DFT results

When intermetallic Ba3Sr2Al9 (R3m, #160) is calculated with PBE+D3 (remark: doubtful: it includes the strain energy of another functional's geometry), the energy of mixing from Sr5Al9 and Ba5Al9 in the R-3m structure is 9.228 meV/atom.